Formula	Symmetry	System	Method	Cell volume per atom [Å³ per atom]
Si8CGe7	Amm2	+2% uniaxial strain along [100]	GFN1-xTB (tight binding)	21